tetragonal PbTiO3 (space group P4mm), interstitial F by DD-RSH-CAM (remark: the guest may have taken a host atom's site; this charge state isn't settled) → distance from the F atom to its nearest neighbour, Ti (charge +3) 1.86 Å